First-principles data

Task: estimate the DFT-r2SCAN result for Pd<sub>8</sub>Al<sub>2</sub>Sb (#44).
Answer: Re ε<sub>r</sub> at 633 nm wavelength -3.8 and dielectric loss factor ε″ at 633 nm wavelength 18